perovskite KNbO3 (stress-free, space group R3m) was studied in r2SCAN+rVV10 (remark: not checked against measurements; one mode may be slightly unstable), where its average K–ligand bond length equals 2.828 Å, its minimum bond length around K equals 2.755 Å, its effective number of nearest neighbors around K equals 11.8, its maximum displacement d_max of K from its ideal site equals 0.10 Å, its average Nb–ligand bond length equals 1.969 Å and its minimum bond length around Nb equals 1.898 Å.